Computed values

zinc oxide, V_Zn-Ga_Zn associate, charge 0, spin 1/2, about C1 symmetry, nucleus: Zn with 4 O at 1.93 to 2.00 Å, 2.0 Å from the atom with the most spin by HSE06 hybrid DFT → quadrupole coupling eQVzz/h of ⁶⁷Zn 17.2 MHz, field-gradient asymmetry η 0.48, net spin on the atom (in its Voronoi cell) 0.005 electrons, net s spin on the atom (in its PAW sphere) -0.005 electrons, net p spin on the atom (in its PAW sphere) -0.006 electrons, net d spin on the atom (in its PAW sphere) 0.016 electrons